Computed values

With Boltzmann equation in r2SCAN, with Mg's mass set to 79, we obtain for zinc-blende MgSe (space group No. 216) (temperature: 300, mass of: Mg, mass: 79.0) a mean lattice thermal conductivity at 300 K by the Boltzmann equation in r2SCAN, with one element's mass changed of 16.58 W/(m K), a lattice thermal conductivity in its best direction at 300 K by the Boltzmann equation in r2SCAN, with one element's mass changed of 16.58 W/(m K), a lattice thermal conductivity in its worst direction at 300 K by the Boltzmann equation in r2SCAN, with one element's mass changed of 16.58 W/(m K), a ratio of the best direction's lattice thermal conductivity to the worst's at 300 K by the Boltzmann equation in r2SCAN, with one element's mass changed of 1.00, a mean lattice thermal conductivity with one isotope of each element at 300 K by the Boltzmann equation in r2SCAN, with one element's mass changed of 17.76 W/(m K) and a mean width of the phonons, as a share of their frequency, at 300 K by the Boltzmann equation in r2SCAN, with one element's mass changed of 0.90 %.
Calculations on the aluminum rhodium oxide Al2Rh4O9 (space group No. 165) (temperature: 300, mass of: Al, mass: 102.9) with Boltzmann equation in r2SCAN, with Al's mass set to 102.9 yield a mean lattice thermal conductivity at 300 K by the Boltzmann equation in r2SCAN, with one element's mass changed of 27.22 W/(m K), a lattice thermal conductivity in its best direction at 300 K by the Boltzmann equation in r2SCAN, with one element's mass changed of 28.90 W/(m K), a lattice thermal conductivity in its worst direction at 300 K by the Boltzmann equation in r2SCAN, with one element's mass changed of 23.86 W/(m K), a ratio of the best direction's lattice thermal conductivity to the worst's at 300 K by the Boltzmann equation in r2SCAN, with one element's mass changed of 1.21, a mean lattice thermal conductivity with one isotope of each element at 300 K by the Boltzmann equation in r2SCAN, with one element's mass changed of 27.31 W/(m K) and a mean width of the phonons, as a share of their frequency, at 300 K by the Boltzmann equation in r2SCAN, with one element's mass changed of 0.87 %.